Calculated properties

formula  space group  case  method  result
Fe2Gd2CP2  C2/m  -  r2SCAN  shear modulus 67 GPa; Young's modulus 162 GPa
C4HN5  P21/c  -  evGW0  theoretical band gap 7.3 eV
Al2BaC2  P-3m1  -  r2SCAN  formation energy -0.1 eV/atom
HfTi5N4  C2/m  -  r2SCAN  density 6.68 g/cm³; energy above competing phases 78 meV/atom; cohesive energy 6.49 eV/atom; states at Fermi level 0.51 per eV per atom
double perovskite WNiCa2O6  -  -  r2SCAN+U  formation energy -2.6 eV/atom
Sn3Zr5B (0001)  P63/mcm  -  r2SCAN+rVV10  work function 3.4 eV
Al2NiMn  I4/mmm  double counting: fixed, bands: pbesol, kelvin: 600  PBEsol+DMFT at 600 K with a fixed double counting  magnetic ions' share of the states at the poorer edge of the gap by DMFT, taken as 0 if there is no gap or a wide band sets it 0.00 %
Zn5Te4Se  P3m1  -  HSE06  theoretical band gap 1.5 eV
δ-yttrium(II) hydride  -  -  r2SCAN  relative energy of the rutile form 284 meV per atom
CuNa2P2O7  C2/c  -  r2SCAN+U  bulk modulus 49 GPa
Ga3K2  I4/mmm  -  HSE06  theoretical band gap 0.7 eV
KBaP3O9·3H2O  P-1  -  r2SCAN0  theoretical least direct gap 8.31 eV; density 2.77 g/cm³; energy above competing phases 39 meV/atom